* Au(111) (Fm-3m)/BN(0001) (P6_3/mmc) Schottky contact: r2SCAN+rVV10 with HSE06 band edges (remark: this method failed a lab check: a barrier's change between two metals on one substrate) electron barrier 3.47 eV, hole barrier 2.05 eV [lab value: Au on BN: Schottky barrier for holes = 3.1 eV (300 K, p-type, chemically etched surface, C-V)]
* BiBrTe/antimonene bilayer: r2SCAN+rVV10 with HSE06 band edges electron barrier from the lower sheet into the upper -1.07 eV
* NaMgF3(010) (Pnma)/BaO2(001) (I4/mmm) junction: r2SCAN+rVV10 with HSE06 band edges valence offset (film less substrate) -3.66 eV, conduction offset (film less substrate) 2.09 eV
* CdZnTe2(100) (P-4m2) [zincblende (110)] with a Na2S(110) (Fm-3m) overlayer: r2SCAN+rVV10 work of separation 0.860 J/m², shortest distance across 2.59 Å, interface dipole -1.78 eV
* SnNb2O6(100) (C2/c) with an YScO3(110) (Pnma) overlayer: r2SCAN+rVV10 work of separation 1.11 J/m², shortest distance across 2.16 Å, interface dipole -1.04 eV
* SrO(100) (Fm-3m) with a Co(10-10) (P6_3/mmc) overlayer: r2SCAN+rVV10 shortest distance across 1.89 Å, interface dipole 2.71 eV
* Pb-terminated PbTiO3(100)–Pd(001) interface: r2SCAN+rVV10 with HSE06 band edges electron barrier 1.67 eV
* FeTi2O5F [I4_1md]: r2SCAN+U strain at the best match to sapphire(0001) that keeps its symmetry 1.3 %, smallest cell that fits sapphire(0001) within 2% 15 Å², strain at the best simple match to Si(001) that keeps its symmetry 1.3 %, strain at the best simple match to sapphire(0001) 1.3 %
* Cc Cu2SnS3(010) on Fm-3m GeTe(110): r2SCAN+rVV10 with HSE06 band edges valence offset (film less substrate) -1.01 eV, conduction offset (film less substrate) -0.688 eV
* In2O3(100) (Ia-3)/SrSb2O6(10-12) (P-31m) junction: r2SCAN+rVV10 with HSE06 band edges valence offset (film less substrate) 0.614 eV, conduction offset (film less substrate) -1.64 eV
* Lu(0001) (P6_3/mmc) with a TaC(100) (Fm-3m) overlayer: r2SCAN+rVV10 work of separation 3.22 J/m², shortest distance across 2.38 Å, contact potential 0.0558 eV
* Ge/Si0.875Ge0.0625Sn0.0625 heterostructure, coherently strained to (110)-oriented Ge0.9Sn0.1: HSE06 with spin–orbit coupling electron barrier from the first layer into the second -0.166 eV, hole barrier from the first layer into the second 0.403 eV, theoretical first layer's gap 0.429 eV, theoretical second layer's gap 0.666 eV
* GaN(110) (F-43m)/La2Hf2O7(110) (Fd-3m) junction: r2SCAN+rVV10 with HSE06 band edges valence offset (film less substrate) 0.838 eV, conduction offset (film less substrate) -2.06 eV
* interface between YGe and Ge(001): DFT (r2SCAN) interface energy 0.641 J/m²
* Pm-3m NiAl(111) on R-3c LaAlO3(0001): r2SCAN+rVV10 (remark: this method failed a lab check: work of separation) work of separation 1.53 J/m²
* CaTiO3(001) (Pnma)/AlInP2(100) (P-4m2) [zincblende (110)] junction: r2SCAN+rVV10 with HSE06 band edges valence offset (film less substrate) -3.45 eV, conduction offset (film less substrate) -1.71 eV
* P-62m TaN(10-11) on F-43m BN(100), fit 2: r2SCAN+rVV10 (remark: this method failed a lab check: work of separation) work of separation 4.47 J/m²
* Hg0.5Zn0.5Se/In0.6875Al0.3125P heterostructure, coherently strained to (110)-oriented InP: HSE06 with spin–orbit coupling hole barrier from the first layer into the second 0.00124 eV, theoretical first layer's gap 0.850 eV, theoretical second layer's gap 1.71 eV
* P-3m1 TiSe2(0001) on P63/mmc NbSe2(0001): r2SCAN+rVV10 work of separation 0.398 J/m², shortest distance across 3.55 Å, contact potential -0.346 eV
* Y3NiRh2Al3 [P-62m]: DFT-PBEsol density 6.21 g/cm³, energy above competing phases 15 meV/atom, states at Fermi level 0.63 per eV per atom
* NaBr(100) (Fm-3m) with a FeCo(110) (Pm-3m) overlayer: r2SCAN+rVV10 (remark: this method failed a lab check: work of separation) work of separation 0.527 J/m²
* ZnF2(100) (P4_2/mnm) with a Ta2GaC(0001) (P6_3/mmc) overlayer: r2SCAN+rVV10 shortest distance across 2.13 Å, interface dipole -0.347 eV
* Bi2Re2O9 [I4/mmm]: DFT (r2SCAN) volume 13.1 Å³ per atom
* WSe2(0001) (P6_3/mmc)/CdSnP2(101) (I-42d) junction: r2SCAN+rVV10 with HSE06 band edges valence offset (film less substrate) -0.307 eV, conduction offset (film less substrate) -0.0909 eV